Simulation summary

At the r2SCAN level, TlAg$_{2}$Sr (space group Fm$\bar{3}$m) shows a density ρ of 8.55 g/cm³, an energy relative to competing phases of 133 meV per atom, a cohesive energy E$_{c}$ of 2.57 eV/atom and a N(E$_{F}$) of 0.49 per eV per atom.
According to r2SCAN+rVV10, ZrPb$_{2}$S$_{4}$ (space group I4/mmm) has a minimum optical vibrational frequency of -104 cm^-1 and a highest zone-centre phonon wavenumber with the longitudinal-optical (LO) correction of 434 cm^-1.
At the r2SCAN level, LiBeH$_{6}$B (space group C2) shows an E$_{f}$ of -0.19 eV/atom.
At the r2SCAN level, SnPdMg (space group F$\bar{4}$3m) shows a magnetization M of 0.00 μB per atom.
At the r2SCAN+rVV10 level, PdLi$_{2}$Br$_{6}$ (space group P$\bar{3}$1m) (remark: without LO-TO splitting) shows a maximum zone-center phonon frequency (no LO-TO splitting) of 289 cm^-1.
According to r2SCAN, for the best-conducting or the mean polarisation, NbTiBa$_{2}$O$_{6}$ (space group Fm$\bar{3}$m) has an energy of the lowest-lying plasmon mode for the most conducting or the mean polarization of 1.55 eV.
According to HSE06 with spin-orbit coupling where it matters, ZnSrBaN$_{2}$ (space group P4/mmm) (carriers: both) has an electron effective mass m* of 0.67 m_0.
At the r2SCAN+rVV10 level, LuLa$_{7}$ (space group P$\bar{6}$m2) shows a maximum local magnetic moment of 0.27 μB, a magnetisation μ$_{0M}$ of 0.01 T and an abs((N_↑ − N_↓)/(N_↑ + N_↓)) at E$_{F}$ of 9 %.